Calculated properties

- Nb2W [I4/mmm], (001) surface, 9.7 Å film: PBEsol specific surface energy 2.84 J/m^2
- Cr4Fe [#12], (001) surface plane, slab thickness = 9.5 Å: MEAM (force field) specific surface energy 2.39 J/m^2
- Nb4VGa3 [#140], (101) surface plane, slab thickness = 11.1 Å: BEEF-vdW (remark: doubtful: it includes the strain energy of another functional's geometry) specific surface energy 2.23 J/m^2
- TmMn2Ge2 [I4/mmm], (100) surface, 3.9 Å film: PBEsol specific surface energy 1.74 J/m^2
- Rb2AgBiCl6 [I4/m], (100) surface, 3.7 Å film: LDA (remark: doubtful: it includes the strain energy of another functional's geometry) specific surface energy 0.33 J/m^2
- Ti5Se4 [#87], (110) surface plane, slab thickness = 20.3 Å: PET-OMAD-S (machine-learned potential) specific surface energy 0.65 J/m^2
- NbPtGe [#11], (010) surface plane, slab thickness = 7.8 Å: HSE06 (remark: doubtful: it includes the strain energy of another functional's geometry) specific surface energy 1.98 J/m^2
- Sc2SbSe [#62], (100) surface plane, slab thickness = 6.8 Å: r²SCAN specific surface energy 1.24 J/m^2
- Au8Sn [#139], (001) surface plane, slab thickness = 8.2 Å: r²SCAN specific surface energy 0.91 J/m^2
- Na3Ba3As2Bi [#189], (10-10) surface plane, slab thickness = 21.2 Å: r2SCAN+SOC (remark: doubtful: it includes the strain energy of another functional's geometry) specific surface energy 0.55 J/m^2
- Hf3IrAu2Al3 [#189], (10-10) surface plane, slab thickness = 5.8 Å: PBEsol specific surface energy 2.14 J/m^2
- Fe7Co2 [P-3m1], (0001) surface, 14.6 Å film: HSE06 (remark: doubtful: it includes the strain energy of another functional's geometry) specific surface energy 2.64 J/m^2
- Ba2RhPdGa [#129], (100) surface plane, slab thickness = 8.9 Å: r2SCAN+SOC (remark: doubtful: it includes the strain energy of another functional's geometry) specific surface energy 0.72 J/m^2
- Hg2STe [#122], (110) surface plane, slab thickness = 4.4 Å: r²SCAN specific surface energy 0.13 J/m^2
- SrCaAuN [#63], (110) surface plane, slab thickness = 10.8 Å: HSE06 (remark: doubtful: it includes the strain energy of another functional's geometry) specific surface energy 1.02 J/m^2
- Mn2Ga2Ge [P-3m1], (10-10) surface, 3.5 Å film: HSE06 (remark: doubtful: it includes the strain energy of another functional's geometry) specific surface energy 0.86 J/m^2
- MgZn3SSe3 [#8], (010) surface plane, slab thickness = 8.0 Å: PBEsol specific surface energy 0.41 J/m^2
- ZrNi2Si2 [#129], (100) surface plane, slab thickness = 3.8 Å: r²SCAN specific surface energy 1.98 J/m^2
- AgCuAl4 [P3m1], (11-20) surface, 7.1 Å film: HISS (remark: doubtful: it includes the strain energy of another functional's geometry) specific surface energy 1.05 J/m^2
- U2Pd2In [#127], (100) surface plane, slab thickness = 11.2 Å: PBEsol specific surface energy 1.67 J/m^2
- MnAl2 [#70], (010) surface plane, slab thickness = 9.8 Å: HSE06 (remark: doubtful: it includes the strain energy of another functional's geometry) specific surface energy 1.29 J/m^2
- LaIr2Ge2 [#129], (100) surface plane, slab thickness = 4.3 Å: MACE-MPA-0 (machine-learned potential) specific surface energy 1.15 J/m^2
- InNiBi [#216], (110) surface plane, slab thickness = 11.2 Å: MACE-MPA-0 (machine-learned potential) specific surface energy 0.52 J/m^2
- Ni4Cu3 [#139], (100) surface plane, slab thickness = 6.2 Å: MACE-MPA-0 (machine-learned potential) specific surface energy 2.19 J/m^2
- NiCu2Sn4 [C2/m], (001) surface, 10.3 Å film: r²SCAN specific surface energy 0.70 J/m^2
- IrRhZnSi [F-43m], (110) surface, 6.3 Å film: PBEsol specific surface energy 1.57 J/m^2
- VCr [#65], (010) surface plane, slab thickness = 8.3 Å: r2SCAN+rVV10 (remark: doubtful: it includes the strain energy of another functional's geometry) specific surface energy 3.24 J/m^2
- LaPb [#141], (001) surface plane, slab thickness = 16.6 Å: r²SCAN specific surface energy 0.52 J/m^2
- Ti5AlSb2 [I4/mcm], (101) surface, 6.9 Å film: HSE06 (remark: doubtful: it includes the strain energy of another functional's geometry) specific surface energy 1.74 J/m^2
- TaW6 [#139], (001) surface plane, slab thickness = 11.1 Å: r2SCAN-L (remark: doubtful: it includes the strain energy of another functional's geometry) specific surface energy 4.36 J/m^2
- Nb6VPd [#139], (100) surface plane, slab thickness = 9.1 Å: PBEsol specific surface energy 2.33 J/m^2
- PoSe3 [#229], (001) surface plane, slab thickness = 8.8 Å: r²SCAN specific surface energy 0.21 J/m^2